Relaxed structures from a DFT study of Ga on W's site at the ⟨100⟩ edge dislocation in W (Im-3m)

They can include metastable forms and reference structures, such as a clean host or a free molecule. Learned potentials proposed many of the starting structures, and made any amorphous part.

The defect in the dipole's cell (GaW587), relaxed in PBEsol with the first 382 atoms held:
588
Lattice="33.445 0 0 0.0809 31.2054 2.2307 0 0 8.9226" pbc="T T T"
W 15.821 0.064 2.232
W 12.425 0.322 2.232
W 24.232 1.835 2.231
W 20.968 1.888 2.232
W 27.504 1.912 2.231
W 30.802 2.045 2.232
W 17.658 2.068 2.232
W 0.664 2.185 2.232
W 3.999 2.333 2.232
W 14.274 2.309 2.232
W 7.396 2.539 2.232
W 10.779 2.627 2.232
W 22.636 4.068 2.231
W 25.859 4.076 2.231
W 19.402 4.161 2.232
W 29.096 4.163 2.231
W 16.137 4.323 2.232
W 32.348 4.284 2.231
W 2.171 4.414 2.232
W 12.809 4.541 2.233
W 5.481 4.56 2.232
W 8.957 4.834 2.232
W 21.084 6.326 2.231
W 24.266 6.288 2.231
W 27.449 6.329 2.231
W 17.896 6.437 2.232
W 30.641 6.422 2.231
W 0.392 6.541 2.232
W 14.69 6.59 2.232
W 3.595 6.667 2.232
W 11.393 6.681 2.233
W 6.807 6.814 2.232
W 22.718 8.534 2.231
W 25.854 8.534 2.232
W 19.59 8.608 2.232
W 28.993 8.598 2.231
W 16.487 8.743 2.232
W 32.126 8.707 2.232
W 1.792 8.837 2.232
W 13.454 8.913 2.232
W 4.85 8.987 2.232
W 7.802 9.185 2.233
W 10.563 9.183 2.232
W 21.205 10.814 2.231
W 24.3 10.77 2.231
W 27.401 10.803 2.231
W 18.135 10.932 2.232
W 30.495 10.9 2.231
W 0.12 11.032 2.232
W 15.109 11.109 2.232
W 3.159 11.185 2.232
W 12.132 11.34 2.232
W 6.156 11.366 2.233
W 9.147 11.52 2.232
W 22.769 13.034 2.231
W 25.846 13.027 2.231
W 19.71 13.134 2.232
W 28.918 13.105 2.231
W 31.969 13.237 2.232
W 16.683 13.304 2.232
W 13.679 13.516 2.232
W 21.245 15.331 2.231
W 24.306 15.262 2.231
W 27.367 15.314 2.231
W 30.408 15.446 2.232
W 18.22 15.505 2.232
W 15.21 15.702 2.232
W 22.773 17.513 2.232
W 25.827 17.508 2.231
W 28.854 17.647 2.232
W 19.751 17.691 2.232
W 16.747 17.902 2.232
W 24.283 19.686 2.232
W 27.274 19.84 2.231
W 21.297 19.866 2.232
W 18.321 20.097 2.232
W 22.867 22.024 2.232
W 25.628 22.022 2.231
W 19.975 22.294 2.232
W 16.943 22.464 2.232
W 26.622 24.393 2.232
W 22.036 24.525 2.231
W 18.74 24.617 2.232
W 24.471 26.372 2.232
W 27.949 26.646 2.232
W 20.621 26.665 2.232
W 17.293 26.883 2.232
W 22.651 28.58 2.232
W 26.033 28.667 2.232
W 19.156 28.898 2.232
W 29.43 28.874 2.232
W 15.771 29.138 2.232
W 24.314 30.817 2.231
W 21.004 30.885 2.232
W 27.634 30.936 2.232
W 17.608 31.142 2.232
W 30.98 31.095 2.232
W 14.101 0.205 4.463
W 22.601 1.844 4.462
W 25.863 1.861 4.462
W 19.317 1.969 4.462
W 29.15 1.976 4.462
W 32.454 2.115 4.462
W 15.971 2.182 4.463
W 2.324 2.257 4.463
W 5.684 2.424 4.463
W 12.457 2.529 4.462
W 9.075 2.605 4.463
W 21.022 4.102 4.462
W 24.245 4.059 4.462
W 27.475 4.113 4.462
W 17.77 4.238 4.462
W 30.719 4.221 4.462
W 0.532 4.348 4.462
W 14.488 4.428 4.463
W 3.808 4.481 4.462
W 7.179 4.674 4.463
W 10.594 4.912 4.462
W 22.674 6.297 4.462
W 25.855 6.3 4.462
W 19.489 6.374 4.462
W 29.042 6.37 4.462
W 16.29 6.512 4.463
W 32.237 6.48 4.462
W 1.988 6.603 4.462
W 5.187 6.731 4.463
W 13.061 6.655 4.463
W 8.479 6.904 4.462
W 24.284 8.525 4.462
W 21.151 8.563 4.462
W 27.423 8.559 4.462
W 30.56 8.65 4.462
W 18.032 8.67 4.462
W 0.24 8.77 4.463
W 14.951 8.826 4.463
W 3.329 8.908 4.463
W 11.968 9.009 4.462
W 6.335 9.067 4.464
W 9.197 9.36 4.463
W 22.75 10.782 4.462
W 25.85 10.777 4.462
W 28.95 10.845 4.462
W 19.666 10.865 4.462
W 16.614 11.014 4.463
W 32.033 10.962 4.462
W 1.644 11.107 4.463
W 13.614 11.212 4.463
W 4.661 11.273 4.463
W 7.637 11.475 4.463
W 10.658 11.481 4.463
W 24.307 13.019 4.462
W 21.236 13.073 4.462
W 27.384 13.057 4.462
W 18.192 13.211 4.462
W 30.446 13.166 4.462
W 0.043 13.313 4.463
W 15.179 13.408 4.463
W 12.176 13.619 4.463
W 22.773 15.28 4.462
W 25.84 15.273 4.462
W 19.729 15.409 4.462
W 28.889 15.375 4.462
W 16.715 15.603 4.463
W 24.299 17.484 4.462
W 21.254 17.587 4.462
W 27.344 17.567 4.462
W 18.251 17.799 4.463
W 22.772 19.725 4.462
W 25.793 19.731 4.462
W 28.769 19.934 4.463
W 19.815 19.994 4.463
W 16.815 20.193 4.462
W 24.233 21.846 4.462
W 27.095 22.14 4.462
W 21.462 22.197 4.463
W 18.479 22.38 4.463
W 24.951 24.303 4.463
W 28.242 24.476 4.462
W 20.368 24.551 4.462
W 17.139 24.695 4.463
W 22.834 26.295 4.463
W 26.25 26.533 4.463
W 18.942 26.778 4.462
W 24.354 28.601 4.462
W 20.972 28.678 4.463
W 27.746 28.783 4.462
W 17.459 29.025 4.463
W 22.663 30.819 4.462
W 25.969 30.86 4.463
W 19.329 31.001 4.462
W 29.31 31.017 4.463
W 15.821 0.064 6.694
W 12.425 0.322 6.694
W 24.232 1.835 6.693
W 20.968 1.888 6.693
W 27.504 1.912 6.693
W 30.802 2.045 6.693
W 17.658 2.068 6.693
W 0.664 2.185 6.693
W 3.999 2.333 6.693
W 14.274 2.309 6.694
W 7.396 2.539 6.694
W 10.779 2.627 6.694
W 22.636 4.068 6.693
W 25.859 4.076 6.693
W 19.402 4.161 6.693
W 29.096 4.163 6.693
W 16.137 4.323 6.693
W 32.348 4.284 6.693
W 2.171 4.414 6.693
W 12.809 4.541 6.694
W 5.481 4.56 6.694
W 8.957 4.834 6.694
W 21.084 6.326 6.693
W 24.266 6.288 6.693
W 27.449 6.329 6.693
W 17.896 6.437 6.693
W 30.641 6.422 6.693
W 0.392 6.541 6.693
W 14.69 6.59 6.693
W 3.595 6.667 6.693
W 11.393 6.681 6.694
W 6.807 6.814 6.693
W 22.718 8.534 6.693
W 25.854 8.534 6.693
W 19.59 8.608 6.693
W 28.993 8.598 6.693
W 16.487 8.743 6.693
W 32.126 8.707 6.693
W 1.792 8.837 6.693
W 13.454 8.913 6.693
W 4.85 8.987 6.694
W 7.802 9.185 6.694
W 10.563 9.183 6.694
W 21.205 10.814 6.693
W 24.3 10.77 6.692
W 27.401 10.803 6.693
W 18.135 10.932 6.693
W 30.495 10.9 6.693
W 0.12 11.032 6.693
W 15.109 11.109 6.693
W 3.159 11.185 6.693
W 12.132 11.34 6.693
W 6.156 11.366 6.694
W 9.147 11.52 6.694
W 22.769 13.034 6.693
W 25.846 13.027 6.693
W 19.71 13.134 6.693
W 28.918 13.105 6.693
W 31.969 13.237 6.693
W 16.683 13.304 6.693
W 13.679 13.516 6.694
W 21.245 15.331 6.693
W 24.306 15.262 6.693
W 27.367 15.314 6.692
W 30.408 15.446 6.693
W 18.22 15.505 6.693
W 15.21 15.702 6.693
W 22.773 17.513 6.693
W 25.827 17.508 6.693
W 28.854 17.647 6.693
W 19.751 17.691 6.693
W 16.747 17.902 6.693
W 24.283 19.686 6.693
W 27.274 19.84 6.693
W 21.297 19.866 6.693
W 18.321 20.097 6.693
W 22.867 22.024 6.693
W 25.628 22.022 6.692
W 19.975 22.294 6.693
W 16.943 22.464 6.693
W 26.622 24.393 6.693
W 22.036 24.525 6.692
W 18.74 24.617 6.693
W 24.471 26.372 6.693
W 27.949 26.646 6.693
W 20.621 26.665 6.693
W 17.293 26.883 6.693
W 22.651 28.58 6.693
W 26.033 28.667 6.693
W 19.156 28.898 6.693
W 29.43 28.874 6.694
W 15.771 29.138 6.694
W 24.314 30.817 6.693
W 21.004 30.885 6.693
W 27.634 30.936 6.693
W 17.608 31.142 6.693
W 30.98 31.095 6.693
W 14.101 0.205 8.925
W 22.601 1.844 8.924
W 25.863 1.861 8.924
W 19.317 1.969 8.924
W 29.15 1.976 8.924
W 32.454 2.115 8.924
W 15.971 2.182 8.924
W 2.324 2.257 8.924
W 5.684 2.424 8.925
W 12.457 2.529 8.924
W 9.075 2.605 8.925
W 21.022 4.102 8.924
W 24.245 4.059 8.924
W 27.475 4.113 8.924
W 17.77 4.238 8.924
W 30.719 4.221 8.924
W 0.532 4.348 8.924
W 14.488 4.428 8.925
W 3.808 4.481 8.924
W 7.179 4.674 8.924
W 10.594 4.912 8.924
W 22.674 6.297 8.924
W 25.855 6.3 8.924
W 19.489 6.374 8.924
W 29.042 6.37 8.923
W 16.29 6.512 8.924
W 32.237 6.48 8.924
W 1.988 6.603 8.924
W 5.187 6.731 8.925
W 13.061 6.655 8.925
W 8.479 6.904 8.924
W 24.284 8.525 8.924
W 21.151 8.563 8.924
W 27.423 8.559 8.924
W 30.56 8.65 8.924
W 18.032 8.67 8.924
W 0.24 8.77 8.924
W 14.951 8.826 8.924
W 3.329 8.908 8.924
W 11.968 9.009 8.924
W 6.335 9.067 8.925
W 9.196 9.36 8.925
W 22.75 10.782 8.924
W 25.85 10.777 8.924
W 28.95 10.845 8.924
W 19.666 10.865 8.924
W 16.614 11.014 8.925
W 32.033 10.962 8.924
W 1.644 11.107 8.925
W 13.614 11.212 8.924
W 4.661 11.273 8.925
W 7.637 11.475 8.925
W 10.658 11.481 8.925
W 24.307 13.019 8.924
W 21.236 13.073 8.924
W 27.384 13.057 8.924
W 18.192 13.211 8.924
W 30.446 13.166 8.924
W 0.043 13.313 8.925
W 15.179 13.408 8.924
W 12.176 13.619 8.925
W 22.773 15.28 8.924
W 25.84 15.273 8.924
W 19.729 15.409 8.924
W 28.889 15.375 8.924
W 16.715 15.603 8.924
W 24.299 17.484 8.923
W 21.254 17.587 8.923
W 27.344 17.567 8.923
W 18.251 17.799 8.923
W 22.772 19.725 8.923
W 25.793 19.731 8.923
W 28.769 19.934 8.923
W 19.815 19.994 8.923
W 16.815 20.193 8.923
W 24.233 21.846 8.923
W 27.095 22.14 8.923
W 21.462 22.197 8.924
W 18.479 22.38 8.923
W 24.951 24.303 8.924
W 28.242 24.476 8.923
W 20.368 24.551 8.923
W 17.139 24.695 8.923
W 22.834 26.295 8.924
W 26.25 26.533 8.923
W 18.942 26.778 8.923
W 24.354 28.601 8.923
W 20.972 28.678 8.924
W 27.746 28.783 8.923
W 17.459 29.025 8.923
W 22.663 30.819 8.923
W 25.969 30.86 8.923
W 19.329 31.001 8.923
W 29.31 31.017 8.923
W 2.45 0.112 2.232
W 5.795 0.269 2.232
W 9.115 0.389 2.233
W 1.558 13.392 2.232
W 4.576 13.56 2.233
W 7.603 13.699 2.233
W 10.657 13.693 2.232
W 33.437 15.604 2.232
W 3.022 15.763 2.235
W 6.063 15.894 2.231
W 9.124 15.947 2.234
W 12.184 15.876 2.232
W 31.873 17.815 2.232
W 1.462 17.971 2.232
W 4.513 18.098 2.229
W 13.719 18.073 2.232
W 7.582 18.177 2.229
W 10.658 18.175 2.232
W 30.271 20.022 2.232
W 33.311 20.175 2.233
W 2.935 20.307 2.229
W 15.294 20.276 2.231
W 6.028 20.419 2.248
W 9.129 20.438 2.23
W 12.223 20.394 2.233
W 28.579 22.219 2.232
W 31.638 22.37 2.232
W 1.3 22.499 2.235
W 4.424 22.607 2.208
W 13.839 22.599 2.232
W 7.587 22.673 2.209
W 10.714 22.672 2.235
W 29.835 24.54 2.231
W 33.039 24.665 2.233
W 2.788 24.782 2.229
W 15.532 24.769 2.231
W 9.163 24.917 2.229
W 12.343 24.88 2.233
W 31.26 26.792 2.232
W 1.085 26.921 2.232
W 4.335 27.046 2.229
W 14.026 27.045 2.232
W 7.57 27.134 2.229
W 10.791 27.137 2.232
W 32.765 29.022 2.231
W 2.629 29.159 2.234
W 5.925 29.293 2.231
W 12.461 29.319 2.232
W 9.196 29.368 2.234
W 5.981 24.858 2.251
W 0.782 0.037 4.464
W 4.119 0.189 4.462
W 7.46 0.345 4.462
W 10.766 0.388 4.463
W 3.068 13.475 4.463
W 6.086 13.64 4.463
W 9.131 13.723 4.463
W 31.922 15.523 4.463
W 1.506 15.682 4.463
W 4.541 15.833 4.463
W 13.701 15.797 4.463
W 7.59 15.936 4.463
W 10.657 15.925 4.463
W 30.363 17.733 4.462
W 33.389 17.894 4.462
W 2.986 18.042 4.463
W 15.237 17.997 4.462
W 6.046 18.147 4.463
W 12.191 18.134 4.463
W 9.12 18.19 4.463
W 31.786 20.101 4.462
W 1.395 20.243 4.463
W 4.47 20.339 4.462
W 13.762 20.343 4.462
W 7.588 20.41 4.463
W 10.68 20.424 4.463
W 30.105 22.299 4.462
W 33.203 22.437 4.462
W 15.394 22.537 4.463
W 2.902 22.556 4.463
W 12.265 22.643 4.463
Ga 6.003 22.655 4.462
W 9.113 22.68 4.462
W 31.442 24.604 4.463
W 1.19 24.726 4.462
W 13.939 24.833 4.462
W 4.371 24.856 4.463
W 7.588 24.927 4.463
W 10.758 24.909 4.463
W 29.622 26.726 4.462
W 32.902 26.859 4.462
W 2.713 26.982 4.463
W 15.658 26.968 4.462
W 5.955 27.095 4.463
W 9.182 27.144 4.463
W 12.403 27.105 4.463
W 31.105 28.95 4.462
W 0.974 29.093 4.463
W 4.28 29.228 4.462
W 14.113 29.237 4.463
W 7.565 29.344 4.463
W 10.829 29.364 4.463
W 32.648 31.17 4.462
W 2.451 0.11 6.693
W 5.795 0.27 6.694
W 9.114 0.387 6.694
W 1.558 13.392 6.694
W 4.576 13.56 6.693
W 7.603 13.699 6.694
W 10.657 13.693 6.694
W 33.437 15.604 6.694
W 3.022 15.762 6.691
W 6.063 15.894 6.695
W 9.124 15.947 6.692
W 12.184 15.875 6.694
W 31.873 17.815 6.693
W 1.462 17.971 6.693
W 4.513 18.098 6.697
W 13.718 18.073 6.693
W 7.582 18.177 6.697
W 10.658 18.175 6.693
W 30.271 20.022 6.693
W 33.311 20.175 6.692
W 2.935 20.307 6.696
W 15.294 20.275 6.693
W 6.028 20.419 6.677
W 9.129 20.438 6.696
W 12.223 20.394 6.692
W 28.579 22.22 6.692
W 31.637 22.37 6.693
W 1.3 22.498 6.69
W 4.423 22.607 6.717
W 13.839 22.599 6.693
W 7.586 22.672 6.716
W 10.714 22.672 6.69
W 29.834 24.54 6.694
W 33.039 24.665 6.692
W 2.788 24.782 6.696
W 15.532 24.769 6.693
W 5.981 24.857 6.674
W 9.163 24.917 6.696
W 12.343 24.88 6.692
W 31.26 26.792 6.693
W 1.085 26.921 6.693
W 4.335 27.046 6.696
W 14.026 27.045 6.693
W 7.569 27.133 6.696
W 10.791 27.137 6.693
W 32.765 29.022 6.693
W 2.629 29.159 6.691
W 5.925 29.293 6.695
W 12.461 29.319 6.693
W 9.196 29.368 6.692
W 0.783 0.037 8.923
W 4.119 0.189 8.924
W 7.46 0.345 8.925
W 10.766 0.388 8.924
W 3.068 13.476 8.924
W 6.086 13.639 8.925
W 9.13 13.725 8.924
W 31.923 15.524 8.924
W 1.507 15.684 8.924
W 4.541 15.832 8.924
W 13.7 15.798 8.924
W 7.589 15.935 8.924
W 10.656 15.928 8.924
W 30.362 17.732 8.924
W 33.387 17.895 8.924
W 2.984 18.04 8.924
W 15.238 17.996 8.924
W 12.193 18.135 8.924
W 6.046 18.163 8.924
W 9.122 18.188 8.924
W 31.787 20.1 8.924
W 1.399 20.247 8.924
W 13.761 20.342 8.924
W 4.481 20.354 8.924
W 7.577 20.422 8.924
W 10.675 20.428 8.924
W 30.103 22.299 8.924
W 33.195 22.437 8.923
W 15.396 22.537 8.924
W 2.872 22.556 8.924
W 6.006 22.646 8.924
W 12.272 22.644 8.924
W 9.142 22.682 8.924
W 31.443 24.603 8.924
W 1.197 24.724 8.924
W 4.389 24.842 8.924
W 13.938 24.833 8.924
W 7.571 24.912 8.924
W 10.751 24.907 8.924
W 29.621 26.726 8.924
W 32.9 26.857 8.924
W 2.713 26.984 8.924
W 15.659 26.969 8.924
W 5.955 27.078 8.924
W 9.182 27.147 8.924
W 12.406 27.103 8.924
W 31.105 28.95 8.924
W 0.976 29.091 8.924
W 4.281 29.23 8.924
W 14.112 29.237 8.924
W 7.566 29.345 8.924
W 10.828 29.363 8.924
W 32.647 31.17 8.924

The defect in the perfect supercell (GaW251), relaxed in PBEsol with the first 46 atoms held:
252
Lattice="22.0824 0 0 11.0412 20.0759 0 0 0 8.9226" pbc="T T T"
W 11.041 2.231 0
W 11.041 6.692 0
W 9.464 8.923 0
W 12.619 8.923 0
W 15.773 8.923 0
W 20.505 11.153 0
W 23.66 11.153 0
W 26.814 11.153 0
W 22.082 13.384 0
W 22.082 17.845 0
W 11.041 0 2.231
W 11.041 4.461 2.231
W 9.464 6.692 2.231
W 12.619 6.692 2.231
W 7.887 8.923 2.231
W 11.041 8.923 2.231
W 14.196 8.923 2.231
W 18.928 11.153 2.231
W 22.082 11.153 2.231
W 25.237 11.153 2.231
W 20.505 13.384 2.231
W 23.66 13.384 2.231
W 22.082 15.615 2.231
W 11.041 2.231 4.461
W 11.041 6.692 4.461
W 9.464 8.923 4.461
W 12.619 8.923 4.461
W 15.773 8.923 4.461
W 20.505 11.153 4.461
W 23.66 11.153 4.461
W 26.814 11.153 4.461
W 22.082 13.384 4.461
W 22.082 17.845 4.461
W 11.041 0 6.692
W 11.041 4.461 6.692
W 9.464 6.692 6.692
W 12.619 6.692 6.692
W 7.887 8.923 6.692
W 11.041 8.923 6.692
W 14.196 8.923 6.692
W 18.928 11.153 6.692
W 22.082 11.153 6.692
W 25.237 11.153 6.692
W 20.505 13.384 6.692
W 23.66 13.384 6.692
W 22.082 15.615 6.692
W 6.298 0 0
W 9.461 0 0
W 12.62 0 0
W 15.784 0 0
W 18.954 0.001 0.001
W 4.734 2.231 0.001
W 7.886 2.23 0
W 14.197 2.23 -0.001
W 17.348 2.23 -0.001
W 1.59 2.251 0.001
W 3.153 4.458 0
W 6.306 4.462 0
W 9.463 4.461 0
W 12.619 4.461 0
W 15.777 4.462 0
W 18.93 4.458 0
W 22.082 4.462 0
W 4.732 6.693 0.001
W 7.888 6.693 0
W 14.195 6.693 0
W 17.349 6.694 0
W 20.505 6.689 0
W 23.658 6.689 0
W 6.309 8.921 -0.001
W 18.927 8.923 0
W 22.082 8.921 0
W 25.237 8.922 0
W 7.886 11.153 0
W 11.041 11.155 0
W 14.196 11.154 0
W 17.349 11.154 0
W 9.465 13.387 0
W 12.618 13.387 -0.001
W 15.774 13.382 0
W 18.928 13.383 0
W 25.236 13.383 0
W 14.193 15.618 -0.001
W 17.347 15.614 0
W 20.504 15.615 0
W 23.66 15.615 0
W 26.817 15.614 -0.001
W 29.97 15.618 -0.001
W 12.634 17.825 0
W 15.775 17.846 0
W 18.927 17.846 0
W 25.238 17.846 -0.001
W 4.736 0.001 2.227
W 7.886 0 2.229
W 14.195 0 2.231
W 17.346 -0.001 2.228
W 3.155 2.23 2.233
W 6.308 2.23 2.229
W 9.463 2.23 2.231
W 12.619 2.231 2.231
W 15.774 2.23 2.229
W 18.928 2.229 2.233
W 22.082 2.212 2.211
W 4.73 4.46 2.231
W 7.886 4.461 2.231
W 14.197 4.461 2.23
W 17.352 4.46 2.23
W 20.506 4.462 2.234
W 23.659 4.464 2.235
W 6.309 6.692 2.231
W 15.773 6.692 2.231
W 18.928 6.689 2.228
W 22.081 6.69 2.232
W 25.236 6.689 2.228
W 17.351 8.923 2.231
W 20.505 8.921 2.23
W 23.659 8.921 2.23
W 26.814 8.924 2.232
W 6.309 11.152 2.23
W 9.464 11.155 2.23
W 12.619 11.155 2.23
W 15.773 11.153 2.232
W 7.887 13.387 2.228
W 11.042 13.386 2.232
W 14.196 13.387 2.228
W 17.35 13.384 2.231
W 26.815 13.384 2.231
W 9.464 15.613 2.233
W 12.617 15.614 2.234
W 15.771 15.617 2.23
W 18.927 15.615 2.231
W 25.237 15.615 2.23
W 28.393 15.616 2.23
W 14.195 17.848 2.232
W 17.349 17.846 2.229
W 20.504 17.846 2.231
W 23.66 17.845 2.231
W 26.815 17.846 2.229
W 29.969 17.847 2.233
W 11.042 17.865 2.21
W 1.59 0 2.252
W 20.491 0 2.252
W 0 0 4.461
W 3.151 0.001 4.461
W 6.303 0 4.461
W 9.462 0 4.461
W 12.62 0 4.462
W 15.779 0 4.461
W 18.931 -0.001 4.461
W 1.575 2.237 4.461
W 4.728 2.229 4.461
W 7.885 2.231 4.462
W 14.197 2.231 4.461
W 17.355 2.228 4.462
W 20.508 2.236 4.461
W 22.082 4.447 4.462
W 3.153 4.46 4.461
W 6.308 4.46 4.461
W 9.463 4.461 4.461
W 12.619 4.461 4.461
W 15.774 4.46 4.461
W 18.929 4.46 4.462
W 4.731 6.692 4.462
W 7.886 6.692 4.462
W 14.196 6.692 4.461
W 17.351 6.691 4.461
W 20.505 6.691 4.461
W 23.659 6.691 4.462
W 6.309 8.921 4.461
W 18.928 8.921 4.461
W 22.082 8.922 4.461
W 25.236 8.92 4.461
W 7.887 11.155 4.461
W 11.041 11.154 4.461
W 14.195 11.155 4.461
W 17.35 11.155 4.461
W 9.464 13.385 4.461
W 12.618 13.386 4.461
W 15.773 13.385 4.461
W 18.927 13.384 4.462
W 25.237 13.384 4.461
W 28.392 13.384 4.461
W 11.042 15.629 4.46
W 14.194 15.616 4.461
W 17.349 15.616 4.461
W 20.505 15.615 4.462
W 23.66 15.615 4.461
W 26.816 15.615 4.461
W 29.97 15.616 4.461
W 12.616 17.841 4.461
W 15.769 17.848 4.461
W 18.926 17.846 4.461
W 25.238 17.845 4.461
W 28.395 17.847 4.461
W 31.549 17.839 4.461
W 1.591 0 6.67
W 4.736 0.001 6.694
W 7.887 0 6.691
W 14.196 0 6.693
W 17.346 -0.001 6.695
W 20.492 0 6.669
W 3.154 2.229 6.689
W 6.308 2.23 6.693
W 9.463 2.231 6.692
W 12.619 2.231 6.692
W 15.774 2.23 6.693
W 18.928 2.228 6.689
W 22.082 2.211 6.712
W 4.73 4.46 6.692
W 7.886 4.461 6.693
W 14.197 4.461 6.692
W 17.352 4.46 6.692
W 20.506 4.462 6.688
W 23.659 4.463 6.689
W 6.309 6.692 6.692
W 15.773 6.692 6.692
W 18.928 6.689 6.695
W 22.082 6.69 6.691
W 25.237 6.689 6.694
W 17.35 8.924 6.691
W 20.505 8.921 6.692
W 23.659 8.921 6.693
W 26.814 8.923 6.692
W 6.309 11.151 6.691
W 9.464 11.155 6.692
W 12.619 11.155 6.692
W 15.773 11.153 6.691
W 7.887 13.387 6.694
W 11.042 13.386 6.69
W 14.196 13.387 6.694
W 17.35 13.384 6.692
W 26.814 13.383 6.692
W 9.464 15.612 6.687
W 12.617 15.614 6.688
W 15.771 15.617 6.692
W 18.927 15.615 6.693
W 25.237 15.614 6.692
W 28.393 15.616 6.691
W 14.195 17.847 6.688
W 17.349 17.846 6.693
W 20.505 17.845 6.692
W 23.66 17.846 6.692
W 26.815 17.846 6.693
W 29.969 17.846 6.689
W 11.042 17.864 6.711
Ga 0 0 8.921
W 3.128 -0.001 8.921
W 20.49 2.251 8.922
W 28.391 13.382 8.922
W 11.041 15.614 8.922
W 28.389 17.845 8.922
W 31.532 17.825 8.92
